1. Sr2PbO4-type SnCd2O4: CHGNet 0.3.0+D3(BJ) (machine-learned potential) minimum optical phonon frequency ω_min at the Γ point (imaginary modes negative) 60.02 1/cm
2. Ti2Hf2O (P4/mmm), uniaxial strain ε = +1% along [110]: r2SCAN meta-GGA minimum optical phonon frequency ω_min at the Γ point (imaginary modes negative) 133.4 1/cm